Simulation summary

formula  case  functional  remark  result
β-Si₃N₄(0001) terminated with 6.0 NH₂/nm² and 6.0 NH/nm²  etch step (*N)2(*NH)Si(NH2) + HF(g) + MeOH(g) → (*N)2(*NH)SiF + CH3OH(g) + NH3(g) (HF replacing NH2, with MeOH as the proton's relay), 1.50 nm² supercell  r2SCAN+rVV10  not checked against measurements; a proton is already shared or passed in the adsorbed state; other bonds change too  joint adsorption energy of both molecules prior to reaction, with negative values for bound states -1.49 eV
hydroxylated α-cristobalite SiO₂(101) with 4.9 single silanols per nm²  etch step (*CH2)(*O)2SiF + HF(g) + NH3(g) → (*O)2SiF2 + *CH3 + NH3(g) (HF breaking the Si-C back bond, with NH3 as the proton's relay; CH2 in place of one of the site's O neighbours), 1.63 nm² supercell  ωB97M-V//r2SCAN+rVV10 with a CCSD(T) cluster correction  not checked against measurements  joint adsorption energy of both molecules prior to reaction, with negative values for bound states -1.33 eV; reaction energy at infinite separation of both reactants and products -0.58 eV; energy of reaction from the isolated reactants to the adsorbed products, without desorption -1.09 eV; desorption energy of the gaseous reaction product 0.51 eV